First-principles data

gas-phase silylation TS for GaF₃ + SiH₄ → Ga(SiH₃)F₂ + HF, on the S = 0 spin surface by ωB97X-D3(BJ) -> length of the forming H–F bond 1.21 angstrom, Mayer bond index for the forming H-F bond 0.38
gas-phase reaction HF + SiH3OSiOSiH3 → SiHF(OSiH3)2, second reactant: a molecular model of a twofold Si, which is a silylene; surface modeled: silica by ωB97X-D3(BJ) -> length of the reacting H–F bond in the first reactant 0.93 angstrom, Mayer's bond order for the reacting hydrogen-fluorine bond in the first-listed reactant 0.97
intermediate local minimum on the potential energy surface of the gas-phase protolysis RhF₆ + HI → RhF₅I + HF, quartet, whose only reacting bonds are the old Rh-F and the new H-F by ωB97X-D3(BJ) -> r(H–F) for the bond made in the reaction 0.97 angstrom, H-F Mayer bond order (bond formed by the reaction) 0.83
pre-reactive complex for the protonolysis reaction InF₃ + CH₃OH → In(CH₃O)F₂ + HF in the gas phase, spin multiplicity 1 by ωB97X-D3(BJ) -> r(H–F) for the bond made in the reaction 2.60 angstrom, H-F Mayer bond order (bond formed by the reaction) 0.00
reaction of TaF₅ with CH₃OH to form Ta(CH₃O)F₄ and HF in the gas phase by ωB97X-D3(BJ) -> interatomic distance R(H-F) of the newly created bond in the second product 0.93 angstrom, H-F Mayer BO (bond formed, product 2) 0.97
pre-reactive complex for the protonolysis reaction GaF₃ + N₂H₄ → Ga(NH₂NH)F₂ + HF in the gas phase, spin multiplicity 1 by ωB97X-D3(BJ) -> r(H–F) for the bond made in the reaction 2.14 angstrom, H-F Mayer bond order (bond formed by the reaction) 0.04
transition state of the gas-phase reaction WF6 + cyclo[NHSiH2NHSiH2] → W(cyclo[NSiH2NHSiH2])F5 + HF, singlet path; second reactant: a molecular model of a silazane ring of two Si; surface modeled: silicon nitride by ωB97X-D3(BJ) -> length of the forming H–F bond 1.03 angstrom, Mayer bond index for the forming H-F bond 0.70
the gas-phase reaction HF + cyclo[OSiH2OSiH2OSiH2OSiH2] → HOSiH2OSiH2OSiH2OSiH2F, second reactant: a molecular model of a siloxane ring of four Si; surface modeled: silica by ωB97X-D3(BJ) -> separation in the product of the hydrogen and fluorine atoms whose bond was cleaved 2.15 angstrom, Mayer bond order of the broken H-F bond in the product 0.03, r(H–O) for the bond formed in the product 0.96 angstrom, MBO(H–O) for the new bond in the product 0.93, r(Si–F) for the bond formed in the product 1.61 angstrom, MBO(Si–F) for the new bond in the product 1.03
the reactant complex of the gas-phase reaction HF + Si(O)(OSiH3)2 → SiF(OH)(OSiH3)2, singlet; second reactant: a molecular model of a silanone, which is an Si=O; surface modeled: silica by ωB97X-D3(BJ) -> H–F distance (bond broken in the reaction) 0.97 angstrom, Mayer bond order (MBO) of the H–F bond cleaved during the reaction 0.84, r(H–O) for the bond made in the reaction 1.56 angstrom, H-O Mayer bond order (bond formed by the reaction) 0.15, r(Si–F) for the bond made in the reaction 3.19 angstrom, Si-F Mayer bond order (bond formed by the reaction) 0.04
transition state for WF₆ + Si(NH₂)₄ → W(NHSi(NH₂)₃)F₅ + HF in the gas phase, singlet path; second reactant: a molecular model of an amino group; surface modeled: silicon nitride by ωB97X-D3(BJ) (remark: another of the model's groups binds in the highest saddle, which may lie too low) -> length of the forming H–F bond 1.12 angstrom, Mayer bond index for the forming H-F bond 0.54
gas-phase reaction HF + SiH(OSiH3)3 → H2 + SiF(OSiH3)3, second reactant: a molecular model of a hydride; surface modeled: silica by ωB97X-D3(BJ) -> length of the reacting H–F bond in the first reactant 0.93 angstrom, Mayer's bond order for the reacting hydrogen-fluorine bond in the first-listed reactant 0.97, R_Si–H (reacting bond in reactant 2) 1.47 angstrom, Si–H Mayer bond order in the second reactant (reacting bond) 0.97, Hirshfeld stockholder charge on the Si atom where the second reactant reacts 0.56 e
saddle point for the gas-phase WOF₄ + HI → WOF₃I + HF protonolysis reaction, on the S = 0 spin surface by ωB97X-D3(BJ) -> length of the forming H–F bond 1.17 angstrom, Mayer bond index for the forming H-F bond 0.43
gas-phase reaction HF + Si(NH2)(OSiH3)3 → NH3 + SiF(OSiH3)3, second reactant: a molecular model of an amino group on oxide; surface modeled: silicon oxynitride by ωB97X-D3(BJ) -> length of the reacting H–F bond in the first reactant 0.93 angstrom, Mayer's bond order for the reacting hydrogen-fluorine bond in the first-listed reactant 0.97, R_Si–N (reacting bond in reactant 2) 1.70 angstrom, Si–N Mayer bond order in the second reactant (reacting bond) 1.31, Hirshfeld stockholder charge on the Si atom where the second reactant reacts 0.58 e
the gas-phase reaction C6H5NH2 + SiF(OSiH3)3 → HF + Si(OSiH3)3(NHC6H5), second reactant: a molecular model of a fluoride; surface modeled: silica by ωB97X-D3(BJ) -> H-F bond length in the first product (bond formed by the reaction) 0.93 angstrom, BO_Mayer(H–F) of the new bond in product 1 0.97, interatomic distance R(Si-N) of the newly created bond in the second product 1.71 angstrom, Si-N Mayer BO (bond formed, product 2) 1.18, q(Si) (Hirshfeld, reaction site, second product) 0.59 e
the transition state of the gas-phase protolysis MoO2F2 + CH3OH → MoO2(CH3O)F + HF, singlet path by ωB97X-D3(BJ) -> length of the forming H–F bond 1.11 angstrom, Mayer bond index for the forming H-F bond 0.54
gas-phase silyl group transfer between WF₆ and SiH₄ producing W(SiH₃)F₅ and HF by ωB97X-D3(BJ) -> interatomic distance R(H-F) of the newly created bond in the second product 0.93 angstrom, H-F Mayer BO (bond formed, product 2) 0.97